{"compound": "HfNbZn2", "space_group": "P4/mmm", "method": "r²SCAN", "imaginary part of the interband dielectric function at 0.5 eV": 74, "imaginary part of the interband dielectric function at 0.75 eV": 38, "imaginary part of the interband dielectric function at 1 eV": 28, "imaginary part of the interband dielectric function at 1.25 eV": 21, "imaginary part of the interband dielectric function at 1.5 eV": 17, "imaginary part of the interband dielectric function at 2 eV": 14}